We ran DFT-LDA on AlCoRuW (Pmmm) and found that its magnetocrystalline anisotropy energy (MAE, easy axis positive) is 0.206 meV per atom, its magneto-crystalline anisotropy energy (MAE) per volume (positive values favour an easy axis) is 2.532 MJ/m³, its orbital contribution to the magnetic moment of the most magnetic element is 0.102 Bohr magnetons, its Poisson's ratio from the Hill-averaged bulk and shear moduli is 0.372, its speed of sound (longitudinal, polycrystalline) is 5.524 km/s and its polycrystalline transverse sound velocity is 2.497 km/s. We ran DFT-LDA on Ni2Nb5 (I4/mmm) (at the lattice parameters of Nb5Pd2) and found that its mean density of states in a window of roughly ±0.2 eV centred on EF is 1.127 states/eV per atom. We ran mBEEF on FeBaSO6 (P312) and found that its maximum local spin moment is 1.712 Bohr magnetons. When TiV5Cr2 (I4/mmm) (on the lattice of TiV5W2) is calculated with DFT (PBEsol), the magnetic moment per atom is 0.00 μB/atom. We ran DFT-LDA on TaPdF6 (C2/m) (remark: doubtful: it includes the strain energy of another functional's geometry) and found that its formation enthalpy is -2.74 eV per atom. We ran r2SCAN meta-GGA on Ba3Al2GeSi (C2/m) and found that its formation enthalpy is -0.52 eV per atom. When SnSiGe2 (Pmm2) is calculated with HSE06 hybrid DFT, the formation enthalpy is 0.09 eV per atom. We ran PBEsol+DMFT on VOF (P41212) and found that its largest long-lived d-shell local moment in the paramagnetic state is 1.974 Bohr magnetons and its largest instantaneous d-shell moment m_inst is 2.151 Bohr magnetons. We ran Vashishta (force field) on coesite (SiO2) (C2/c) ((010) plane strained biaxially by +0.8%) and found that its total energy per atom referenced to zero strain is 0.445 meV per atom and its mean in-plane stress σ∥ (positive = tensile) is 0.751 GPa. We ran DFT-LDA on N (C2221) (at 1.5 GPa) and found that its volume is 14.8 Å³ per atom. When Cu3NbTi4 (P4/mmm) is calculated with PBEsol+SOC, the mean density of states in a window of roughly ±0.2 eV centred on EF is 1.191 states/eV per atom, the maximum local spin moment is 0.666 Bohr magnetons and the max. abs. orbital moment on a single atom is 0.005 Bohr magnetons. When SbAs3Te6 (P21/m) ((001) plane strained biaxially by +3.6%) is calculated with DFT (PBEsol), the calculated band gap Eg is 0.18 eV.